Computed values

SrCu2SiSe4 (I222, #23); r2SCAN meta-GGA; electron effective mass m*: 0.40 m₀
CdGeN2 (I-42d); a calculation of effective masses (r2SCAN on HSE06's structure, without spin-orbit coupling); minimum eigenvalue of the hole effective-mass tensor: 1.24 m₀; largest principal effective mass of holes: 1.33 m₀; energy separation between the highest and second-highest valence bands at the VBM k-point: 0.28 eV; minimum CB to CB+1 separation ΔE_min around the CBM: 2.39 eV; minimum energy spacing between the highest and second-highest valence bands near the band edge: 0.21 eV
Ca5Ag2Cd (I4/mcm); r2SCAN meta-GGA; magnetic moment: 0.00 μB/atom
SbAs (R3m); r2SCAN+rVV10, from the optical spectrum; ħω_p (Drude): 2.26 eV
Li6TeO6 (lithium orthotellurate) (R-3, #148); r2SCAN+rVV10; enthalpy of formation: -2.00 eV/atom
Sc2BeB2C (P-6m2, #187); phonons alone in PBEsol, at 300 K; electron mean free path at 300 K: 11.0 nm
Y2Rh9Zn8 (R-3m, #166); r2SCAN meta-GGA; atomic volume: 15.8 Å^3/atom
YHBr (R-3m, #166); r2SCAN+rVV10; magnetic moment: 0.00 μB/atom
Lu(SeO3)F (P2_1/m, #11); r2SCAN meta-GGA; εs: 7.7
SrScN2 (R-3m); r2SCAN meta-GGA; atomic volume: 14.5 Å^3/atom
MgNiZnSi (P6_3mc, #186); r2SCAN meta-GGA; resistivity ρ at 300 K: 13.0 μΩ-cm
CaMg4Tl2Ge (P4/mmm, #123); r2SCAN meta-GGA; frequency of the highest optical mode at q = 0 neglecting LO–TO splitting: 267 cm-1; minimum optical vibrational frequency: 39 cm-1; vibrational frequency of calcium moving in phase with its own copies: 102 cm-1
ilmenite-type zinc metasilicate; r2SCAN+rVV10; εs: 12.1
SnSb2Te (R-3m, #166); r2SCAN meta-GGA; total solar absorptance of a smooth, flat surface: 14 %; quasi-static Q_LSPR (−ε1/ε2) at 633 nm: 1.79; reflectivity at 633 nm: 86 %; T_vis (daylight, 10 nm thick film): 16 %; variation of reflectance R with polarisation at 633 nm: 0 points; average interband ε2 from 800 to 2500 nm: 144.5
chalcopyrite lithium aluminum ditelluride; HSE06 hybrid DFT; theoretical bandgap: 3.12 eV
CaAu6Ge2 (P4/mmm, #123); r2SCAN, for the best-conducting or the mean polarisation (remark: above a zero of ε1 at 1.62 eV that is too damped to count); lowest plasmon resonance energy (max-conductivity or avg. polarization): 11.03 eV
SrPt4Ge4 (I4/m, #87); r2SCAN meta-GGA; theoretical bandgap: 0.00 eV
Sr2CoO3 (C2/m, #12); r2SCAN meta-GGA; theoretical Eg (direct): 0.48 eV
YCuSi (P6_3/mmc, #194); r2SCAN meta-GGA; density: 5.37 g/cm³; decomposition energy (negative if stable): -66 meV atom⁻¹; cohesive energy (E_coh): 4.96 eV/atom; DOS at the Fermi level: 0.41 per eV per atom
Cs3CuTiS4 (P2/c, #13); r2SCAN meta-GGA; magnetic moment: 0.00 μB/atom
CsBiF4 (Cmc2_1, #36); rev-vdW-DF2; enthalpy of formation: -2.65 eV/atom
HgSi2O4 (Imma, #74); r2SCAN meta-GGA; electron effective mass m*: 0.71 m₀
Pd4AuTl3Se2 (I4/mmm, #139); r2SCAN+rVV10; decomposition energy (negative if stable): 48 meV atom⁻¹; DOS at the Fermi level: 0.33 per eV per atom
NbMoO5Cl (Pm, #6); r2SCAN+rVV10; minimum optical vibrational frequency: 81 cm-1; maximum phonon frequency ω_max at Γ (with NAC): 1052 cm-1; summed width of the hyperbolic frequency windows: 667 cm-1; ω_min of the polar optical modes: 192 cm-1